{"compound": "NiAl", "space_group": "Pm-3m, cubic", "system": "in shear on (112) along [-1-11], other stresses relaxed", "method": "r2SCAN", "shear modulus (at small strain) [GPa]": 55}
{"compound": "Ti", "space_group": "P63/mmc, hexagonal", "system": "in shear on (0001) along [2-1-10], other stresses relaxed", "method": "r2SCAN", "remark": "in r2SCAN the structure is unstable, or nearly so, even before it's strained", "shear modulus (at small strain) [GPa]": 53}